Simulation summary

A He interstitial defect in intermetallic IrZn₁₅ (P6̄m2) was studied in r2SCAN, where its partial atomic volume of a single added He atom equals 37.9 Å³ and its change in total cell magnetisation on addition of one helium atom equals 0.00 μ_B.